According to vdW-DF-C09, tetragonal Sr4AuGa (space group P4/mmm) has a near-Fermi-level density of states (DOS, window half-width ≈ 0.2 eV) of 0.883 states/eV per atom.

At the r2SCAN+SOC level, the (010) surface of Ta5Ru6Pt (space group Immm) (10.2 Å film) shows a near-Fermi-level density of states (DOS, window half-width ≈ 0.2 eV) of 0.540 states/eV per atom.

According to r2SCAN+rVV10, rhombohedral W2Co3Ni3 (space group R32) has a near-Fermi-level density of states (DOS, window half-width ≈ 0.2 eV) of 0.650 states/eV per atom.

According to mBEEF, Co3Ni (space group Pmmn) has a near-Fermi-level density of states (DOS, window half-width ≈ 0.2 eV) of 0.551 states/eV per atom, a spin polarization near EF of -56.21 % and a maximum local spin moment of 1.848 μB.

According to MS0, the (101) surface plane of tetragonal NiSe (nickel(II) selenide) (space group P4_2/mnm) (film 9.3 angstroms in thickness) has a near-Fermi-level density of states (DOS, window half-width ≈ 0.2 eV) of 0.742 states/eV per atom.

According to HISS, the (001) surface plane of tetragonal AuCu2 (space group I4_1/amd) (film 23.0 angstroms in thickness) has a near-Fermi-level density of states (DOS, window half-width ≈ 0.2 eV) of 0.218 states/eV per atom.

At the r2SCAN+SOC level, the (001) surface of Zr2IrP (space group P21/m) (21.2 Å film) shows a near-Fermi-level density of states (DOS, window half-width ≈ 0.2 eV) of 0.603 states/eV per atom.

According to DFT-r2SCAN, the (101) surface plane of tetragonal YHf4Ru5 (space group P4/mmm) (film 12.7 angstroms in thickness) has a near-Fermi-level density of states (DOS, window half-width ≈ 0.2 eV) of 0.336 states/eV per atom.